Computed values

Ti3Ni [P63/mmc] | DFT (LDA) | computed band gap 0.0 eV
CaPt2AlSi [P4/nmm], C_i (q = 0), 30-atom host supercell, chemical potentials taken from the elemental phases | DFT-PBEsol | formation energy 2.0 eV
YNi3Cu2 [P6/mmm], Au_Cu, 1 out of 12 | hybrid DFT (HSE06) | density of states N(E) averaged over approximately E_F ± 0.4 eV 0.411 states/eV per atom
In2Al3N5 [C2], (100) surface, 10.9 Å film | N12 | valence band maximum below the vacuum level 3.8 eV
In2SSe2 [C2/m], two-dimensional structure, layer count 1 | rVV10 | directionally averaged hole effective mass (harmonic mean) 0.352 mₑ
V5Cr4Zn [P4/mmm], (110) surface, 6.2 Å film | HISS | workfunction 4.9 eV
Ti3Co2RuSi3 [Amm2] | SevenNet-0 (machine-learned potential) | B_0 186 GPa
Al6As5Sb [C222], V_Al (q = 0) (next to 3 As and 1 Sb), 24-atom host supercell, chemical potentials taken from the elemental phases | hybrid DFT (HSE06) (remark: doubtful: it includes the strain energy of another functional's geometry) | formation energy 4.2 eV
WTi2SiC4 [Pm], V_W (q = 0) (site 2 of 2), supercell size: 32 atoms | DFT (r2SCAN) | mean outward relaxation of the nearest neighbours around the defect 0.100 Å | maximum atomic displacement in the host lattice 0.255 Å
LaNi2Zn5 [Immm] | DFT-PBEsol (remark: without LO-TO splitting) | ω_max(Γ) 257 cm-1
CaIrO4 [P21/c], (010) surface, 7.7 Å film | DFT-PBEsol (remark: doubtful) | surface energy per unit area 0.8 J/m²
Na2FeSe2 [Ibam] | WC (remark: not the ground state) | maximum spin magnetic moment on a single atom 3.137 Bohr magnetons